CaPt4Ag in F-43m, Cd substituting for Ag, 1 in 8 | HSEsol (remark: doubtful) | electronic density of states near the Fermi level (within about 0.4 eV): 0.360 states/eV per atom
tetragonal Ni2ZrGe2 in #129, Al_Ge (5-fold site), 1 of 16 replaced | HSE06 hybrid DFT (remark: doubtful: it relaxed to a cell whose proportions differ from the given one's by over 8%) | electronic density of states near the Fermi level (within about 0.4 eV): 0.341 states/eV per atom
orthorhombic TaNbWSi6 in #42, Ta_Si^× (next to 1 Nb, 5 Si, 1 Ta and 3 W), 27-atom supercell | r²SCAN+SOC | electronic density of states near the Fermi level (within about 0.4 eV): 0.291 states/eV per atom
Ca8As5Se in I-4, Bi substituting for As (site 1 of 2), 1 in 10 | r²SCAN+SOC | electronic density of states near the Fermi level (within about 0.4 eV): 0.338 states/eV per atom
Ti6CoRu7Al2 in C2 | r2SCAN meta-GGA | electronic density of states near the Fermi level (within about 0.4 eV): 0.264 states/eV per atom | mixing energy relative to Ti3Ru4Al and Ti3Co4Al in the I4/mmm structure: -0.373 meV atom⁻¹
orthorhombic ZrNb2P in #63, Zr_Nb^×, 24-atom supercell | r²SCAN+SOC | electronic density of states near the Fermi level (within about 0.4 eV): 0.527 states/eV per atom
InAu3 in Fm-3m | DFT (PBEsol) | electronic density of states near the Fermi level (within about 0.4 eV): 0.286 states/eV per atom
monoclinic AuCu7Sn8 in #10, In_Sn (site 3 of 3), 1 of 16 replaced | r2SCAN meta-GGA | electronic density of states near the Fermi level (within about 0.4 eV): 0.309 states/eV per atom